{"compound": "m-HfO₂", "system": "cobalt interstitial (Coᵢ), charge +2, spin 1/2, about Ci symmetry, nucleus: Hf with 7 O at 2.02 to 2.27 Å, 3.29 Å from the atom with the most spin, mean of 2 alike", "method": "DFT-HSE06", "remark": "hardly checked against measurements for such a metal; the isotropic part lacks core polarization", "isotropic ¹⁷⁷Hf hyperfine coupling a [MHz]": 2.03, "axial ¹⁷⁷Hf hyperfine coupling b (A∥ = a + 2b) [MHz]": 0.16}